gaseous MoFCl5; PBE0-D3(BJ); molecular dipole: 0.87 D; HOMO energy level: -9.15 eV; calculated ε$_{LUMO}$ − ε$_{HOMO}$: 3.24 eV; ZPE correction to the electronic energy: 23.9 kJ mol⁻¹; absolute entropy at 298 K (standard state): 416 J/(mol K); harmonic frequency of the strongest IR band: 400 1/cm
amorphous Si3N4, reaction Si-N + H2 → Si-H + H-N of one molecule with one Si-N bond, at one 1.79 Å bond picked for a low transition state, with the attacked Si bonded to 4 N, and the leaving N to 3 Si at angles of 108° and 123° to the bond; transition-state theory on r²SCAN+rVV10 (remark: not checked against measurements; a learned potential made the glass; other bonds change too; no tunnelling or back reaction); log10 prefactor (s⁻¹, incl. ZPE term, 900 °C): 12.7
(10$\bar{1}$0) face of AlN whose topmost Al atoms each carry one NH$_{2}$ and whose topmost N atoms each carry one H, band of the N-H stretch of weakly hydrogen-bonded NH bonded to three Al (one mode per cell) at the reacting site before the step N-H* + MoO2Cl2 → N-MoO2Cl* + HCl, A$_{cell}$ = 0.9 nm²; DFT (PBEsol); harm. freq.: 3141 1/cm
the gas-phase dissociation SiH(NCO) → SiH + NCO; ωB97M-V//ωB97X-D3(BJ) (remark: not checked against measurements); bond dissociation energy at 0 K: 4.75 eV